Computed values

K2VBr5 (C2) by HSE → calculated least direct gap 3.17 eV
RbLiCdCl4 (P21/m) by HSE → calculated least direct gap 5.00 eV, calculated band gap with spin-orbit coupling 4.99 eV